[r2SCAN] PtSnYb [P-62m, #189]: formation enthalpy = -1.1 eV per atom
[r2SCAN] Be3CrO6 [P31m, #157]: formation enthalpy = -2.3 eV per atom